Calculated properties

Within r2SCAN+rVV10, the band of the bend of CH bonded to two C and Hf (the 5th highest in wavenumber of 7 such; one mode per cell) at the reacting site after the step O-H* + Hf(MeCp)2Me(OMe) → O-Hf(MeCp)Me(OMe)* + MeCpH on hydroxylated α-cristobalite SiO2(101) (single silanols, 4.9 OH/nm²) (cell area 1.6 nm²) (remark: such values missed their lab check in r2SCAN+rVV10; the product may have lower forms) is found to have a harmonic wavenumber of 913 cm-1. Within harmonic transition-state theory on r2SCAN+rVV10//rev-vdW-DF2, the reaction Al(C2H5)3* → Al(C2H5)2* + C2H5* on Al-terminated RuAl(100) precovered with 1.9 PF3 per nm² (surface cell area 1.07 nm²) (remark: the same calculation in rev-vdW-DF2 missed its lab check on clean surfaces' barriers; an adsorbed state may be short-lived; no saddle, and the path may rise further; may be too fast, as any rise to the separated fragments isn't counted) is found to have a log10 of the forward rate constant in s⁻¹ (200 °C) of 4.9, a log10 of the forward rate constant in s⁻¹ (300 °C) of 6.2 and a log10 of the forward rate constant in s⁻¹ (400 °C) of 7.1. *MoO2Cl2 → *MoOCl2 + *O on Mo(110) predosed with aluminum to 14.3 atoms nm⁻² (surface cell area 1.12 nm²) was studied in harmonic transition-state theory on r2SCAN+rVV10//rev-vdW-DF2 (remark: the same calculation in rev-vdW-DF2 missed its lab check on clean surfaces' barriers; it may split as it lands; may be too fast, as any rise to the separated fragments isn't counted), where its log10 of the forward rate constant in s⁻¹ (200 °C) equals 2.9, its log10 of the forward rate constant in s⁻¹ (300 °C) equals 4.8 and its log10 of the forward rate constant in s⁻¹ (400 °C) equals 6.1. A surface Hf atom (bonded to 6 O; 0.9 Å below the adsorbate-free surface's top heavy atom) beside reacted iPrOH (split into C3H7O (on Hf) and H (on O)) on bare monoclinic HfO2(001) (coverage 0.95 per nm²) was studied in r2SCAN ΔSCF on r2SCAN+rVV10 geometries (remark: its lab check passed, but had no case like this; the surface is metastable, as it has a lower form; its calibration, in a metal, may not carry over; other products may be lower; less sure for a transition metal in a compound), where its core-level Hf 4f7/2 binding energy (from the vacuum level of the adsorbate-free surface, calibrated to one measured line) equals 22.20 eV. Within TASK, an O vacancy with 2 N in place of 2 O beside it near the interface of amorphous Al2O3 on amorphous InGaZnO4 (5.1 Å into the amorphous Al2O3 from interface 1) (remark: one site in one model; the glass itself may hold the carrier; the defect moves or rebonds away from this site; includes a wider rearrangement of the stack; an unsure charge correction; the same calculation in HSE06 missed its lab check) is found to have a transition level above valence band of amorphous InGaZnO4 (+5/+3) of 0.39 eV. Sb on Nb's site in Nb2N in P-31m (rich limits set by the pure elements or spontaneous vacancies, ignoring other compounds) was studied in RPBE on r2SCAN geometries (remark: not checked against measurements), where its solution energy (Nb-rich, Sb from bulk Sb) equals 3.68 eV and its solution energy (N-rich, Sb from bulk Sb) equals 2.47 eV. Within harmonic transition-state theory on optB88-vdW//rev-vdW-DF2, the reaction SiClCH3* → CH3* + SiCl* on Si-terminated HfSi(210) (axes b < c < a) (remark: the same calculation in rev-vdW-DF2 missed its lab check on barriers) is found to have a log10 of the forward rate constant in s⁻¹ (200 °C) of 1.2, a log10 of the forward rate constant in s⁻¹ (300 °C) of 3.3, a log10 of the forward rate constant in s⁻¹ (400 °C) of 4.9 and a log10 of the backward rate constant in s⁻¹ (300 °C, per site at unit coverages) of 10.7. Within r²SCAN, an In atom (neighbours O at 2.10, 2.14, 2.14 and 2.18 Å; H at 1.90 Å; nearest metal Ga at 3.20 Å; 1.9 Å from the defect) at interstitial H (charge -1; as H on metal; nearest metals In at 1.9 Å, In at 2.1 Å, Ga at 2.8 Å, In at 3.0 Å and Ga at 3.0 Å) in amorphous 1:4:1 indium-gallium-zinc oxide (remark: such values missed their lab check, which had only other elements; a learned potential made the glass; usually not the lowest form at this charge) is found to have a quadrupole coupling C_Q of ¹¹⁵In of 220 MHz and a field-gradient asymmetry η of 0.31. Within ωB97M-V/SMD//B3LYP-D4 with no outer waters, [Cr(C2H8N2)2(H2O)2]³⁺(aq) (octahedral, quartet, ligand bound by 4 amine N; ligand, in any protonation state: ethylenediamine) is found to have an intrinsic atomic orbital charge on Cr of 1.48 e, a mean intrinsic atomic orbital charge per ethylenediamine ligand of 0.57 e, a mean intrinsic atomic orbital charge per water ligand of 0.19 e, an intrinsic atomic orbital charge on the most positive H of 0.450 e and a spin population on Cr of 3.09. Interstitial phosphorus in InP (charge -1, C2 symmetry, local vibrational mode: the highest of 4 found about its light atoms, mainly a stretch of P-P) was studied in r²SCAN (remark: may depend on the cell's size and k-points), where its share of the mode's kinetic energy (on the defect's P) equals 0.49, its share of the mode's kinetic energy (on a P 2.17 Å from the defect's P) equals 0.48 and its angle of the motion from a ⟨110⟩ direction (for the defect's P) equals 20 degrees. Be on Si's site next to Ti on Si's site in 4H-SiC in P63mc (4H polytype, charge -2, on the Si site with 4 C at 1.89 to 1.90 Å and the Si site with 4 C at 1.88 to 1.89 Å, atom: Ti with 4 C at 1.93 to 2.09 Å, part of the defect) was studied in PBEsol ΔSCF on r2SCAN geometries (remark: such values missed their lab check, which had only other elements), where its core-level Ti 2p binding-energy shift (relative to Ti on Si's site at charge 0) equals -1.05 eV. gaseous Cu(acac)(CO) (name: (acetylacetonato)(carbonyl)copper) was studied in G0W0@ωB97X-D3(BJ)//ωB97X-D3(BJ) (remark: not checked against measurements), where its binding energy of occupied level 1 (counted from the highest, with levels of like energy grouped) equals 8.4 eV, its binding energy of occupied level 2 (counted from the highest, with levels of like energy grouped) equals 8.5 eV, its binding energy of occupied level 3 (counted from the highest, with levels of like energy grouped) equals 9.6 eV, its binding energy of occupied level 4 (counted from the highest, with levels of like energy grouped) equals 10.1 eV, its binding energy of occupied level 5 (counted from the highest, with levels of like energy grouped) equals 10.2 eV and its binding energy of occupied level 6 (counted from the highest, with levels of like energy grouped) equals 10.4 eV.